DFT results

Calculations on tetragonal La2Y2CBi2 (space group I4/mmm, no. 139) with r2SCAN+rVV10 yield a worst-axis resistivity scaling figure of merit ρ0 × λ of 31.3 ×10⁻¹⁶ Ω m² and a current spin polarization of 17 %.
Calculations on monoclinic Tl2CrPaS4 (space group P2/m, no. 10) with r²SCAN yield a worst-axis resistivity scaling figure of merit ρ0 × λ of 166 ×10⁻¹⁶ Ω m² and a current spin polarization of 94 %.
With r2SCAN+U, we obtain for kieserite-type MnSeO4·H2O a net magnetization of 0.00 μB per atom.
With r²SCAN, we obtain for monoclinic Ca2Au2Sn (space group C2/c, no. 15) an Au 5d PDOS per atom integrated over occupied states of 9.8, a centroid of the occupied Au 5d PDOS (EF = 0) of -5.00 eV, a Sn 5s PDOS per atom integrated over occupied states of 1.7, a centroid of the occupied Sn 5s PDOS (EF = 0) of -7.54 eV, a Sn 5p PDOS per atom integrated over occupied states of 3.8 and a centroid of the occupied Sn 5p PDOS (EF = 0) of -2.54 eV.